Computed values

Compound & System & Theory & Remark & Result \\
\hline
a-InGaZnO4 surface at a coverage of 6.9 OH/nm² & band of the rock of CH3 bonded to C (mixed with the twist of CH2 bonded to C and Zn; the higher in wavenumber of 2 such; one mode per cell) at the reacting site before the step O-H* + O-ZnEt* → (O)2Zn* + C2H6 (earlier: ZnEt2 binds at O-H and loses Et as C2H6), lateral cell size 1.2 nm² & rev-vdW-DF2 & not checked against measurements; one small patch, and a learned potential made the glass & absolute IR intensity A per cell (E-field perpendicular to the surface) 0.0 km/mol \\
a-SiO2 surface at a coverage of 4.1 OH/nm² & band of the Si-C stretch of CH2 bonded to C and Si (mixed with the skeletal bend at Si bonded to C, two Cl and O; one mode per cell) at the reacting site before the step O-H* + O-Si(nPr)Cl2* → (O)2Si(nPr)Cl* + HCl (earlier: Si(nPr)Cl3 binds at O-H and loses Cl as HCl), lateral cell size 1.5 nm² & rev-vdW-DF2 & not checked against measurements; one small patch, and a learned potential made the glass & absolute IR intensity A per cell (E-field perpendicular to the surface) 7.5 km/mol \\
bare Si(100), with buckled dimers (p(2×2)) & band of the C-C stretch of CH bonded to two C and Hf (mixed with the rock of CH3 bonded to N; the lower in wavenumber of 2 such; one mode per cell) at the reacting site after the step HfCp(NMe2)3 → Hf(C5H5)(NMe2)2* + NMe2*, 1.2 nm² cell & PBEsol & not checked against measurements; the product may have lower forms & absolute IR intensity A per cell (E-field perpendicular to the surface) 0.2 km/mol \\
(0001) surface of β-Si3N4 bearing 6.0 NH2 and 6.0 NH per square nanometer & band of the antisymmetric N-C stretch of CH3 bonded to N (one mode per cell) at the reacting site after the step N-H* + Mo(NtBu)2(NMe2)2 → N-Mo(NtBu)2(NMe2)* + HNMe2, lateral cell size 1.5 nm² & PBEsol & not checked against measurements; the product may have lower forms & absolute IR intensity A per cell (E-field perpendicular to the surface) 0.0 km/mol \\
NH2/H-terminated AlN(10-10) (one NH2 on each surface Al, one H on each surface N) & band of the rock of NH2 bonded to Hf (the lower in wavenumber of 2 such; 2 modes per cell) at the reacting site before the step N-H* + N-Hf(NH2)3* → (N)2Hf(NH2)2* + NH3 (earlier: HfCl4 binds at N-H and loses Cl as HCl, then NH3 replaces the grafted group's Cl with NH2, releasing HCl (three times)), lateral cell size 0.9 nm² & PBEsol & not checked against measurements; another conformer than in r2SCAN+rVV10; less sure, as it couples to atoms that were held; rough, from few k-points & in-plane infrared intensity I_x + I_y per cell 610 km/mol \\
hydroxylated alpha-Al2O3 (0001) carrying 15.3 × 10¹⁴ bridging OH/cm² & band of the bend of OH bonded to two Al and Ti (mixed with the bend of OH bonded to two Al; the 3rd highest in wavenumber of 4 such; one mode per cell) at the reacting site after the step O-SiMe3* + TiCl4 → O-TiCl3* + SiMe3Cl (earlier: SiMe3(NMe2) binds at O-H and loses NMe2 as HNMe2), lateral cell size 1.4 nm² & PBEsol & not checked against measurements; the product may have lower forms; rough, from few k-points & in-plane infrared intensity I_x + I_y per cell 180 km/mol \\
hydroxylated monoclinic HfO2(001), with 7.6 bridging OH per nm² & band of the bend of OH bonded to two Hf (the 3rd highest in wavenumber of 3 such; 3 modes per cell) at the reacting site before the step O-H* + MoO2Cl2 → O-MoO2Cl* + HCl, 1.1 nm² cell & PBEsol & not checked against measurements; less sure, as it couples to atoms that were held; rough, from few k-points & in-plane infrared intensity I_x + I_y per cell 240 km/mol \\
Mo(110) (clean) & band of the rock of CH3 bonded to C (mixed with the twist of CH2 bonded to C and three Mo; the lower in wavenumber of 2 such; one mode per cell) at the reacting site before the step Et* + H* → C2H6 (earlier: C2H6 dissociates at a bond to H), lateral cell size 1.1 nm² & r²SCAN+rVV10 & not checked against measurements & absolute IR intensity A per cell (E-field perpendicular to the surface) 0.0 km/mol \\
Ir(111) (clean) & band of the Ir-Si stretch of Si bonded to three C and Ir (mixed with the skeletal bend at Si bonded to three C and Ir; one mode per cell) at the reacting site before the step Cl* + SiMe3* → SiMe3Cl (earlier: SiMe3Cl dissociates at its bond to Cl), lateral cell size 1.0 nm² & PBEsol & not checked against measurements & absolute IR intensity A per cell (E-field perpendicular to the surface) 11 km/mol \\
Ru(0001) surface with a (2×2) overlayer of O in hcp hollows at 0.25 ML coverage & band of the antisymmetric deformation of CH3 bonded to Al and Ru (the lower in wavenumber of 2 such; one mode per cell) at the reacting site after the step AlMe3 → AlMe2* + Me*, lateral cell size 1.0 nm² & rev-vdW-DF2 & not checked against measurements; the product may have lower forms & absolute IR intensity A per cell (E-field perpendicular to the surface) 0.0 km/mol \\
pristine Ge(100) in the p(2×2) asymmetric-dimer structure & band of the Ge-N stretch of N bonded to two C and Ge (one mode per cell) at the reacting site after the step Hf(NMe2)4 → Hf(NMe2)3* + NMe2*, lateral cell size 1.3 nm² & r²SCAN+rVV10 & not checked against measurements; the product may have lower forms & absolute IR intensity A per cell (E-field perpendicular to the surface) 0.1 km/mol \\